DFT results

We ran DFT-PBEsol on a (110) film of Sc2ZrZn (about 9 Å thick (on the ordered crystal's own axes), with Y for the outermost Sc) and found that its work function Φ is 3.47 eV.